Computed values

AlAgCu (Imma, no. 74), at the lattice parameters of MgAgCu | r2SCAN | N(E) within ~0.2 eV of E_F 0.271 states/eV per atom
ordered Sc0.5Al1.5YN3 (P3m1, no. 156) | MACE-MPA-0 (machine-learned potential) (remark: without LO-TO splitting) | ω_max(Γ) 752 cm-1